Computed values

Q: What does r2SCAN give for an In atom (bonded to 5 O; 3.66 Å from the defect) at interstitial H (charge +1; as a hydroxyl; nearest metals Ga at 2.5 Å, Zn at 2.5 Å, Zn at 2.5 Å, Zn at 2.6 Å and Ga at 3.0 Å) in amorphous form of InGaZnO4 (remark: not checked against measurements; a learned potential made the glass; without the cell's charged background, about 0.2 eV higher per unit of positive charge; with the core hole its sign may differ)?
A: The initial-state In 1s binding-energy shift (relative to its element's mean in the defect-free film) is -0.36 eV and the initial-state In 1s binding-energy shift (relative to the same atom without the defect) is 0.06 eV.